formula & system & functional & nearest-neighbour C_ads–Mo_surf distance [Å] & nearest-neighbour O_ads–Mo_surf distance [Å] & r_max(C–H), adsorbate-internal bonds [Å] & C–C bond length in the adsorbate [Å] & intramolecular C–O bond length of the adsorbed species [Å] & intramolecular O–H bond length of the adsorbed species [Å] \\
\hline
CH2CH2OH on the (110) surface of molybdenum precovered with 2.7 CH2CHCH2 species per nm² & 1.12 nm² surface supercell & rev-vdW-DF2 & 2.40 & 2.23 & 1.13 & 1.51 & 1.47 & 0.98 \\